First-principles data

Q: What does r2SCAN give for palladium titanium selenide (PdTi3Se6) (R-3)?
A: The interband ε2 (0.5 eV) is 31, the interband ε2 (0.75 eV) is 30, the interband ε2 (1 eV) is 21, the interband ε2 (1.25 eV) is 12, the interband ε2 (1.5 eV) is 12 and the interband ε2 (2 eV) is 12.

Task: estimate the r2SCAN result for lanthanum iridium gallium germanide (La3IrGa3Ge2) (P-62m).
Answer: interband ε2 (0.5 eV) 6.9, interband ε2 (0.75 eV) 13, interband ε2 (1 eV) 16, interband ε2 (1.25 eV) 25, interband ε2 (1.5 eV) 27 and interband ε2 (2 eV) 23

Q: What does r2SCAN give for LaRhIr2Ga4 (R-3m)?
A: The interband ε2 (3 eV) is 12 and the interband ε2 (5 eV) is 6.7.

Task: estimate the r2SCAN result for intermetallic Mg3Rh2IrSn3 (P-62m).
Answer: interband ε2 (3 eV) 11 and interband ε2 (5 eV) 11

Q: What does r2SCAN give for intermetallic Ba2Pd (I41/amd)?
A: The interband ε2 (0.5 eV) is 31, the interband ε2 (0.75 eV) is 29, the interband ε2 (1 eV) is 21, the interband ε2 (1.25 eV) is 17, the interband ε2 (1.5 eV) is 14 and the interband ε2 (2 eV) is 7.4.

Q: What does r2SCAN give for intermetallic La2Pt3AuAl4 (P-4m2)?
A: The interband ε2 (3 eV) is 5.9 and the interband ε2 (5 eV) is 7.8.

Task: estimate the r2SCAN result for MgPtZn2 (Pmmn).
Answer: interband ε2 (3 eV) 12 and interband ε2 (5 eV) 5.6

Task: estimate the r2SCAN result for titanium ruthenium arsenide (Ti6RuAs2) (P-62m).
Answer: interband ε2 (0.5 eV) 84, interband ε2 (0.75 eV) 52, interband ε2 (1 eV) 39, interband ε2 (1.25 eV) 37, interband ε2 (1.5 eV) 32 and interband ε2 (2 eV) 23

Task: estimate the r2SCAN result for intermetallic MgPd6Pt (Fm-3m).
Answer: interband ε2 (0.5 eV) 110, interband ε2 (0.75 eV) 60, interband ε2 (1 eV) 41, interband ε2 (1.25 eV) 29, interband ε2 (1.5 eV) 19 and interband ε2 (2 eV) 13

Q: What does r2SCAN+rVV10 give for SrBi5 (Cmmm)?
A: The interband ε2 (3 eV) is 11 and the interband ε2 (5 eV) is 4.4.

Task: estimate the r2SCAN result for intermetallic MnNi6Al (P4/mmm).
Answer: interband ε2 (0.5 eV) 37, interband ε2 (0.75 eV) 43, interband ε2 (1 eV) 34, interband ε2 (1.25 eV) 29, interband ε2 (1.5 eV) 24 and interband ε2 (2 eV) 32

Task: estimate the r2SCAN result for La4MgZn (P4/mmm).
Answer: interband ε2 (3 eV) 8.7 and interband ε2 (5 eV) 3.6

Q: What does r2SCAN give for ordered Ba0.5Ca0.5Ga2 (Immm)?
A: The interband ε2 (3 eV) is 15 and the interband ε2 (5 eV) is 7.0.

Q: What does r2SCAN give for intermetallic HfPd8Ga2 (C2/m)?
A: The interband ε2 (3 eV) is 14 and the interband ε2 (5 eV) is 7.4.

Q: What does r2SCAN give for calcium hafnium nickel silicide (CaHfNi4Si4) (P4/mmm)?
A: The interband ε2 (0.5 eV) is 74, the interband ε2 (0.75 eV) is 43, the interband ε2 (1 eV) is 28, the interband ε2 (1.25 eV) is 22, the interband ε2 (1.5 eV) is 15 and the interband ε2 (2 eV) is 9.9.

Q: What does r2SCAN give for intermetallic V6FeGa (Pm-3)?
A: The interband ε2 (0.5 eV) is 107, the interband ε2 (0.75 eV) is 90, the interband ε2 (1 eV) is 75, the interband ε2 (1.25 eV) is 55, the interband ε2 (1.5 eV) is 45 and the interband ε2 (2 eV) is 29.

Q: What does r2SCAN give for scandium vanadium silicide (ScVSi) (P4/nmm)?
A: The interband ε2 (3 eV) is 12 and the interband ε2 (5 eV) is 4.9.

Q: What does r2SCAN give for intermetallic Sc6MgRu5 (Immm)?
A: The interband ε2 (3 eV) is 14 and the interband ε2 (5 eV) is 12.

Task: estimate the r2SCAN result for As3 Ge1 Ir4 Sr2 (P-4m2).
Answer: interband ε2 (0.5 eV) 50, interband ε2 (0.75 eV) 47, interband ε2 (1 eV) 37, interband ε2 (1.25 eV) 32, interband ε2 (1.5 eV) 21 and interband ε2 (2 eV) 12

Q: What does r2SCAN give for intermetallic YZrRh (Pmmn)?
A: The interband ε2 (3 eV) is 16 and the interband ε2 (5 eV) is 9.0.

Q: What does r2SCAN give for intermetallic Mg2Zn15Ga2 (R-3m)?
A: The interband ε2 (0.5 eV) is 211, the interband ε2 (0.75 eV) is 116, the interband ε2 (1 eV) is 72, the interband ε2 (1.25 eV) is 61, the interband ε2 (1.5 eV) is 51 and the interband ε2 (2 eV) is 39.

Q: What does r2SCAN+rVV10 give for strontium zirconium arsenide (SrZrAs2) (R-3m)?
A: The interband ε2 (3 eV) is 5.9 and the interband ε2 (5 eV) is 10.

Task: estimate the r2SCAN result for intermetallic TiCuAgZn (F-43m).
Answer: interband ε2 (3 eV) 9.4 and interband ε2 (5 eV) 7.4

Task: estimate the r2SCAN result for intermetallic Sr2Pt3Ga5 (Ibam).
Answer: interband ε2 (0.5 eV) 82, interband ε2 (0.75 eV) 49, interband ε2 (1 eV) 36, interband ε2 (1.25 eV) 29, interband ε2 (1.5 eV) 24 and interband ε2 (2 eV) 15